tetragonal TaPt₃ [P4/mmm] by DFT (PBEsol) (remark: without LO-TO splitting) => highest zone-center phonon 193 cm⁻¹